Computed values

[HSE06 ΔSCF] HfO₂/SiO₂ on Si₀.₇₅Ge₀.₂₅(001) pseudomorphically strained to Si, O atom (bonded to 2 Si at 1.61 to 1.63 Å with an angle of 159°; 2.3 Å from the defect's centre; 0.1 Å into the Si0.75Ge0.25 from the Si0.75Ge0.25/SiO2 interface at the channel's lower face) at a Si dangling bond (backed by two Ge and one O) with added S (charge 0; spin moment 1 μB; 0.8 Å into the amorphous SiO2 from the Si0.75Ge0.25/SiO2 interface at the channel's lower face) in a stack (remark: atoms' shifts narrowly missed their lab check; one small model of the interface; the alloy is an ordered stand-in; the mean of any spin-split line): ΔE_B(O 1s) relative to the same atom in the defect-free system = -0.57 eV
[HSE06 ΔSCF on r²SCAN geometries] amorphous In-Ga-Zn oxide (In:Ga:Zn = 5:1:6), O atom (of a hydroxyl; neighbours In at 2.18 Å (which has 5 O), In at 2.26 Å (6 O), In at 2.26 Å (6 O); H at 1.032 Å; 1.03 Å from the defect) at interstitial H (charge +1; as a hydroxyl; nearest metals In at 2.4 Å, Zn at 2.5 Å, In at 2.6 Å, In at 2.7 Å and In at 3.0 Å) (remark: a learned potential made the glass; without the cell's charged background, about 0.2 eV higher per unit of positive charge): ΔE_B(O 1s) with respect to the pristine-film O average = 0.83 eV
[LAK ΔSCF on r²SCAN geometries] amorphous In-Ga-Zn oxide (In:Ga:Zn = 1:2:1), O atom (neighbours Ga at 1.81 Å (which has 4 O), Ga at 1.86 Å (4 O), In at 2.21 Å (4 O); 2.58 Å from the defect) at an O vacancy holding two H (charge 0; as two H on metals; the missing O was bonded to 1 In, 1 Ga and 1 Zn; nearest metals Zn at 1.8 Å, Ga at 2.1 Å, In at 2.6 Å, Ga at 3.1 Å and Ga at 3.2 Å) (remark: not checked against measurements; a learned potential made the glass): ΔE_B(O 1s) with respect to the pristine-film O average = 0.08 eV
[r²SCAN ΔSCF] In-Zn-O in the amorphous phase (In:Zn at. ratio 2:1), O atom (of a hydroxyl; neighbours Zn at 2.08 Å (which has 5 O), In at 2.17 Å (6 O), In at 2.32 Å (6 O); H at 0.981 Å; 0.98 Å from the defect) at interstitial H (charge -1; as a hydroxyl; nearest metals In at 2.2 Å, In at 2.5 Å, Zn at 2.5 Å, In at 2.9 Å and Zn at 3.2 Å) (remark: a learned potential made the glass; it may ionize in a larger cell; metals trap two of the electrons, and in HSE06 such forms are almost never as stable as charge +1; without the cell's charged background, about 0.2 eV higher per unit of positive charge): ΔE_B(O 1s) with respect to the pristine-film O average = 1.17 eV
[r²SCAN ΔSCF] A-lanthanum(III) oxide, defect pair of a Ge-on-La substitution and an interstitial H atom, charge +2, atom: O with 1 H at 0.98 Å, 5 La at 2.55 to 2.86 Å and 1 O at 2.80 Å, 1.0 Å from the defect (remark: such values missed their lab check): O 1s XPS chemical shift vs. the equivalent site in the defect-free crystal = 2.63 eV, O 1s binding energy minus its site-averaged value in the defect-free lattice = 2.36 eV, initial-state contribution to the O 1s core-level shift relative to the same site in the perfect crystal = 1.57 eV, final-state contribution to the O 1s core-level shift relative to the same site in the perfect crystal = 1.06 eV
[HSE06 ΔSCF on r²SCAN geometries] Ga-Zn-O in the amorphous phase (Ga:Zn at. ratio 5:1), O atom (neighbours Ga at 1.85 Å (which has 4 O), Ga at 2.02 Å (4 O), Ga at 2.06 Å (5 O), Ga at 2.13 Å (6 O)), pristine structure from quench run 8 (remark: not checked against measurements; a learned potential made the glass): ΔE_B(O 1s) with respect to the pristine-film O average = 0.45 eV
[r²SCAN ΔSCF on HSE06 geometries] nitrided SiO₂ on the (0001) and (000-1) faces of 4H-SiC, O atom (bonded to 1 C at 1.42 Å and 1 Si at 1.62 Å with an angle of 138°; 3.0 Å from the defect's centre; 0.6 Å into the amorphous SiO2 from the interface at the C face (000-1) of 4H-SiC) at interstitial H (charge +1; 0.2 Å into the amorphous SiO2 from the interface at the C face (000-1) of 4H-SiC) in a stack (remark: atoms' shifts narrowly missed their lab check; one small model of the interface): ΔE_B(O 1s) relative to the same atom in the defect-free system = 0.50 eV
[LAK ΔSCF on r²SCAN geometries] Ga-Zn-O in the amorphous phase (Ga:Zn at. ratio 1:2), O atom (of a hydroxyl; neighbours Ga at 1.90 Å (which has 4 O), Zn at 2.04 Å (4 O), Zn at 2.26 Å (5 O); H at 1.011 Å; 1.01 Å from the defect) at interstitial H (charge +1; as a hydroxyl; nearest metals Zn at 2.3 Å, Zn at 2.5 Å, Ga at 2.6 Å, Zn at 2.8 Å and Zn at 2.9 Å) (remark: a learned potential made the glass; without the cell's charged background, about 0.2 eV higher per unit of positive charge): ΔE_B(O 1s) with respect to the pristine-film O average = 1.18 eV
[RPBE ΔSCF on r²SCAN+rVV10 geometries] pristine Ir(111), O atom (bonded to C and Ir, and to Ir of the surface; one of 3 alike) of intact adsorbed Ir(acac)3, θ = 0.63 nm⁻² (remark: not checked against measurements): core-level O 1s binding-energy shift (relative to O bonded to C and Ir in gaseous Ir(acac)3, after adding the adsorbate-free surface's work function) = -0.20 eV
[HSE06 ΔSCF] all-amorphous SiO₂-on-InGaZnO₄ stack, O atom (bonded to 1 O at 1.46 Å, 1 Zn at 2.13 Å, 1 Ga at 2.25 Å and 1 In at 2.35 Å; bonded to the added O; 3.3 Å into the amorphous InGaZnO4 from the interface) at interstitial O (charge 0; 3.2 Å into the amorphous InGaZnO4 from the interface) in a stack (remark: atoms' shifts narrowly missed their lab check; one small model of the interface; includes a wider rearrangement of the stack): ΔE_B(O 1s) relative to the same atom in the defect-free system = 1.63 eV
[LAK ΔSCF on r²SCAN geometries] In-Ga-O in the amorphous phase (In:Ga at. ratio 1:2), O atom (neighbours Ga at 1.92 Å (which has 5 O), In at 2.13 Å (6 O), In at 2.20 Å (5 O); 3.28 Å from the defect) at an O vacancy holding one H (charge -1; as H on metal; the missing O was bonded to 2 In and 2 Ga; nearest metals In at 1.8 Å, Ga at 2.0 Å, In at 2.1 Å, Ga at 2.5 Å and Ga at 3.7 Å) (remark: not checked against measurements; a learned potential made the glass; metals trap two of the electrons, and in HSE06 such forms are almost never as stable as charge +1; without the cell's charged background, about 0.2 eV higher per unit of positive charge): ΔE_B(O 1s) with respect to the pristine-film O average = -1.06 eV
[HSE06 ΔSCF] SiO₂ on strain-free, (001)-oriented Si₀.₇₅Ge₀.₂₅, O atom (bonded to 2 Si at 1.61 to 1.69 Å with an angle of 116°; 3.0 Å from the defect's centre; 0.4 Å into the amorphous SiO2 from the interface) at a Ge dangling bond (backed by two Si and one Ge) (charge -1; 1.0 Å into the Si0.75Ge0.25 from the interface) in a stack (remark: atoms' shifts narrowly missed their lab check; one small model of the interface; the alloy is an ordered stand-in): O 1s XPS peak shift toward higher binding energy from the average position inside the amorphous SiO₂ before the defect is introduced = -1.98 eV
[HSE06 ΔSCF on r²SCAN geometries] amorphous In-Ga-Zn-O (In:Ga:Zn = 3:2:1), O atom (neighbours Ga at 2.02 Å (which has 4 O), In at 2.17 Å (6 O), In at 2.23 Å (6 O), In at 2.23 Å (5 O); 2.44 Å from the defect) at an O vacancy holding one H (charge +1; as H on metal; the missing O was bonded to 2 In and 1 Ga; nearest metals Ga at 1.8 Å, In at 2.2 Å, In at 2.3 Å, In at 3.6 Å and Ga at 3.7 Å) (remark: not checked against measurements; a learned potential made the glass; without the cell's charged background, about 0.2 eV higher per unit of positive charge): ΔE_B(O 1s) with respect to the pristine-film O average = -0.40 eV
[r²SCAN ΔSCF on r²SCAN+rVV10 geometries] (OH + H)/Ge(100)-(2×1) (one pair per dimer, all OH on one side of the row), O atom (in C5H2F6O2; bonded to C, and to Ge of the surface; accepting an H bond from O) of reacted hexafluoroacetylacetone (enol) (turned into C5H3F6O3 (with OH from the slab, on Ge)), θ = 0.78 nm⁻² (remark: not checked against measurements; other products may be lower): ΔE_B(O 1s) vs. O bonded to C in gas-phase Hhfac = -2.59 eV, initial-state part of the O 1s shift (relative to O bonded to C in gaseous Hhfac) = -0.60 eV, ΔE_FS, final-state contribution to the O 1s BE shift relative to O bonded to C in gaseous hfacH = -1.99 eV
[r²SCAN ΔSCF] monoclinic hafnium dioxide in P2₁/c, defect pair of a Nb-on-Hf substitution and a Sn-on-Hf substitution, charge +1, atom: O with 1 Sn at 2.07 Å, 1 Nb at 2.08 Å and 1 Hf at 2.10 Å, 2.1 Å from the defect (remark: such values missed their lab check): O 1s XPS chemical shift vs. the equivalent site in the defect-free crystal = 0.44 eV, O 1s binding energy minus its site-averaged value in the defect-free lattice = 0.20 eV, initial-state contribution to the O 1s core-level shift relative to the same site in the perfect crystal = 0.69 eV, final-state contribution to the O 1s core-level shift relative to the same site in the perfect crystal = -0.25 eV
[r²SCAN ΔSCF] amorphous In-Ga-Zn-O (In:Ga:Zn = 1:3:2), O atom (neighbours Ga at 1.83 Å (which has 4 O), Ga at 1.83 Å (4 O), Zn at 1.92 Å (4 O)), pristine structure from quench run 8 (remark: not checked against measurements; a learned potential made the glass): ΔE_B(O 1s) with respect to the pristine-film O average = 0.17 eV
[PBEsol ΔSCF on HSE06 geometries] all-amorphous HfO₂-on-InGaZn₄O₇ stack, O atom (bonded to 3 Zn at 1.98 to 2.01 Å and 1 In at 2.22 Å; 3.4 Å from the defect's centre; 3.3 Å into the amorphous InGaZn4O7 from the interface) at an O vacancy with added N (charge -1; 0.9 Å into the amorphous InGaZn4O7 from the interface) in a stack (remark: atoms' shifts narrowly missed their lab check; one small model of the interface): O 1s XPS peak shift toward higher binding energy from the average position inside the amorphous InGaZn₄O₇ before the defect is introduced = -0.20 eV, initial-state (IS) core-level shift ΔE_IS of O 1s, with the mean binding energy inside the defect-free amorphous InGaZn₄O₇ taken as zero = -0.12 eV, final-state relaxation component of the oxygen 1s photoemission shift from the average line inside the amorphous InGaZn₄O₇ before the defect is introduced = -0.08 eV
[PBEsol ΔSCF on r²SCAN+rVV10 geometries] pristine GaN(10-10), O atom (bonded to N, and to Ga of the surface) of intact adsorbed N2O, θ = 1.01 nm⁻² (remark: not checked against measurements): O 1s XPS chemical shift referenced to the O atom bonded to N in the free N₂O molecule = -5.25 eV
[r²SCAN ΔSCF] zirconium orthosilicate (ZrSiO₄) in I4₁/amd, defect pair of an O vacancy and an interstitial H atom, charge +1, atom: O with 1 Si at 1.63 Å and 2 Zr at 2.04 to 2.29 Å, 4.2 Å from the defect (remark: such values missed their lab check; the H fills the vacancy): ΔE_B(O 1s) relative to the perfect crystal = 0.59 eV, initial-state contribution to the O 1s core-level shift relative to the perfect crystal = 0.61 eV, final-state term of the O 1s CLS (referenced to the defect-free bulk) = -0.02 eV
[LAK ΔSCF on r²SCAN geometries] amorphous In-Ga-Zn oxide (In:Ga:Zn = 4:1:1), O atom (neighbours Ga at 1.80 Å (which has 4 O), Ga at 1.91 Å (5 O), In at 2.08 Å (5 O)), defect-free, quenched sample 6 (remark: not checked against measurements; a learned potential made the glass): ΔE_B(O 1s) with respect to the pristine-film O average = 0.46 eV
[HSE06 ΔSCF on r²SCAN geometries] monoclinic zirconium oxide, defect pair of an Al-on-Zr substitution and a Ge-on-Zr substitution, charge -1, atom: O with 1 Al at 1.92 Å and 2 Zr at 2.13 to 2.17 Å, 1.9 Å from the defect (remark: such values missed their lab check): O 1s XPS chemical shift vs. the equivalent site in the defect-free crystal = -0.80 eV, O 1s binding energy minus its site-averaged value in the defect-free lattice = -0.55 eV
[r²SCAN ΔSCF on HSE06 geometries] all-amorphous Al₂O₃-on-InGa₃Zn₂O₈ stack, O atom (bonded to 3 Al at 1.77 to 1.80 Å; 2.5 Å from the defect's centre; 3.7 Å into the amorphous Al2O3 from the interface) at interstitial O (charge -2; 2.8 Å into the amorphous Al2O3 from the interface) in a stack (remark: atoms' shifts narrowly missed their lab check; one small model of the interface; includes a wider rearrangement of the stack): O 1s XPS peak shift toward higher binding energy from the average position inside the amorphous Al₂O₃ before the defect is introduced = -1.49 eV
[r²SCAN ΔSCF] Ga-Zn-O in the amorphous phase (Ga:Zn at. ratio 1:1), O atom (neighbours Ga at 1.79 Å (which has 4 O), Zn at 1.92 Å (4 O), Zn at 1.97 Å (4 O); 2.52 Å from the defect) at an O vacancy holding one H (charge -1; as H on metal; the missing O was bonded to 2 Ga and 1 Zn; nearest metals Ga at 1.2 Å, Ga at 1.8 Å, Zn at 2.1 Å, Ga at 3.4 Å and Ga at 3.7 Å) (remark: not checked against measurements; a learned potential made the glass; metals trap two of the electrons; without the cell's charged background, about 0.2 eV higher per unit of positive charge): ΔE_B(O 1s) with respect to the pristine-film O average = -0.23 eV